Compound & Symmetry & Case & Theory & Remark & Result \\
\hline
H2 on clean Mo(110) & - & undissociated, 0.89 molecules/nm² & vdW-DF2 & at best metastable, as a reacted form is lower in r2SCAN+rVV10 & shortest bond from adsorbate H to surface Mo 2.04 Å \\
amorphous SiO2 with 4.1 OH per nm² & - & pentakis(dimethylamido)tantalum adsorbed on a full inhibitor layer of (dimethylamino)trimethylsilane (bound by SiMe3(NMe2) + H* → SiC3H9* + C2H7N; 2.8 per nm²), 1.45 nm² cell, gas at 10 Pa & transition-state theory on rev-vdW-DF2//r2SCAN+rVV10 & not checked against measurements; one patch of a glass that a learned potential made; the slab has a lower form; with estimated vibrations & log10 θ_mol,eq (fractional, non-reactive) at 250 °C -11.0 \\
ion-pair process e⁻ + SiCl3(NH3) → [SiCl3]⁻ + [NH3]⁺ + e⁻ (gas phase) & - & - & CCSD(T)//ωB97X-D3(BJ) & not checked against measurements & thermodynamic threshold (T = 0 K) 7.49 eV \\
titanium-doped ZrO2 in the polar Pca2_1 phase, Ti on 6.25% of cation sites & - & (001) thin film, in-plane biaxial strain -1%, one Zr30Ti2O64 quasirandom supercell, homogeneous ferroelectric switching along the polar/spacer layer-exchange path & DFT (PBEsol) & not checked against measurements & energy barrier for polarization reversal 41.9 meV per formula unit; energy difference between the reversed and initial states at fixed dopant positions 0.0 meV per formula unit; c-axis spontaneous polarization, half the polarization change on switching 58.0 μC/cm² \\
Sb_Te in free-standing monolayer 2H-MoTe2 & - & - & r2SCAN+rVV10+SOC & such values missed their lab check & (0/−) defect level above the top of the valence band 0.31 eV; (0/−) defect level below the bottom of the conduction band 0.73 eV; CTL (0/-1) w.r.t. vacuum -4.64 eV \\
OH-terminated amorphous HfO2 (6.7 OH nm⁻²) & - & reaction SiMe3(NEt2) → SiMe3* + NEt2* (SiMe3(NEt2) = (diethylamino)trimethylsilane), A = 1.19 nm², P = 10 Pa & transition-state theory on rev-vdW-DF2//r2SCAN+rVV10 & this method missed its lab check on sticking probabilities; one patch of a glass that a learned potential made; with estimated vibrations & log10 of the surface reaction rate constant relative to the adsorbed state, k in s⁻¹, T = 250 °C -6.1 \\
a-Al2O3/a-SiO2 interface with a nearby oxygen vacancy & - & distance to interface 2 = 5.4 Å, in a-Al2O3, Al coordination number 2 & DFT (r2SCAN) & one site in one model; a metastable level in HSE06; the same calculation in HSE06 missed its lab check & (+1/0) charge transition level above the VBM of amorphous Al2O3 2.76 eV \\
amorphous mixed oxide of indium, gallium and zinc in the atomic proportions 2:3:1 & - & 24 In atoms, defect-free, melt-quenched sample 1 & DFT (r2SCAN) & not checked against measurements; a learned potential made the glass & site-averaged In 1s binding energy shift ΔEB neglecting final-state effects for the 11 atoms with a first coordination shell of 5 O, relative to the overall In average 0.13 eV; site-averaged In 1s binding energy shift ΔEB neglecting final-state effects for the 12 atoms with a first coordination shell of 6 O, relative to the overall In average -0.16 eV \\
amorphous InGaZnO4 of low density (5.53 g/cm³) & - & O atom (bonded to 2 In and 2 Ga; 3.37 Å from the defect) at an O vacancy (charge +2; the missing O was bonded to 2 In and 1 Ga; nearest metals In at 2.4 Å, In at 2.5 Å, Ga at 2.9 Å, Ga at 3.0 Å and Zn at 3.1 Å) & DFT (r2SCAN) & such values missed their lab check; a learned potential made the glass & C_Q(¹⁷O) 3.28 MHz; quadrupole asymmetry parameter η 0.34 \\
cubic C & No. 227 & interstitial Na atom, in the energetically most favorable arrangement on its migration route & hybrid DFT (HSE06) & the same calculation in r2SCAN missed its lab check & isotropic elastic dipole in charge state +1 with the Fermi level at the VBM (positive for lattice expansion) 39.7 eV \\
gas-phase dissociation BH2(SiMe3)⁻ → BH(SiMe3)⁻ + H & - & - & ωB97M-V//ωB97X-D3(BJ) & not checked against measurements & energy change on dissociation at 0 K 4.07 eV \\
isolated neutral Ge–Tl diatomic system & - & pair energy minus the sum of the isolated-atom energies, lowest state found & scalar-relativistic LDA & not checked against measurements & pair interaction energy at an interatomic distance of 0.8 Å 558.2 eV; pair interaction energy at an interatomic distance of 0.9 Å 344.1 eV; pair interaction energy at an interatomic distance of 1 Å 214.0 eV \\